DFT results

Compound; System; Functional; Remark; +1/0 CTL referenced to the VBM of amorphous In3GaZn2O8 [eV]; 0/-2 CTL referenced to the VBM of amorphous In3GaZn2O8 [eV]
O interstitial near the amorphous HfO2/amorphous In3GaZn2O8 interface; 1.0 Å into the amorphous HfO2 from interface 1, bonded to 1 In + 2 O at charge +2, bonded to 1 Hf + 1 In + 1 Zn at charge -2; DFT-r2SCAN; "one site in one model; the glass itself may hold the carrier; the same calculation in HSE06 missed its lab check"; 0.20; 0.63